Task: estimate the harmonic transition-state theory on optB88-vdW//rev-vdW-DF2 result for the reaction AlH(CH3)2* → Al(CH3)2* + H* on Al-terminated θ-CuAl2(001) precovered with 1.1 iPr-amd per nm² (1.83 nm² cell, iPr-amd: N,N'-diisopropylacetamidinate) (remark: the same calculation in rev-vdW-DF2 missed its lab check on clean surfaces' barriers).
Answer: log10 of the forward rate coefficient in s⁻¹ at 200 °C 8.5, log10 of the forward rate coefficient in s⁻¹ at 300 °C 9.3, log10 of the forward rate coefficient in s⁻¹ at 400 °C 9.9, log10 kb (s⁻¹ per site, unit coverages) at 300 °C 12.4 and log10 of the reactive sticking probability at 300 °C, assuming no blocking by the layer 0.0

Q: What does PBEsol on HSE06 geometries give for an In-on-P antisite defect in zinc-blende InP (charge +2, spin 1, about C3v symmetry, nucleus: P with 4 In at 2.54 to 2.55 Å, 8.39 Å from the atom with the most spin, mean of 6 alike) (remark: the ground state is unsure)?
A: The spin-up minus spin-down electron count in the atom's Voronoi cell is 0.017 electrons.